DFT results

Li3MnH7 (#8) by r2SCAN meta-GGA => nearest neighbours (Mn–H) 1.56 Å, nearest neighbours (Li–H) 1.82 Å
Na3Cr2US6 (#12) by r2SCAN meta-GGA => nearest neighbours (Cr–S) 2.50 Å, nearest neighbours (U–S) 2.71 Å, nearest neighbours (Na–S) 2.75 Å
C10H8N2O2S2Sn (#2) by r2SCAN+rVV10 => nearest neighbours (H–C) 1.08 Å, nearest neighbours (N–O) 1.33 Å, nearest neighbours (N–C) 1.35 Å, nearest neighbours (C–S) 1.71 Å, nearest neighbours (Sn–O) 2.27 Å
RhPSe (#198) by r2SCAN meta-GGA => nearest neighbours (P–Se) 2.31 Å, nearest neighbours (Rh–P) 2.37 Å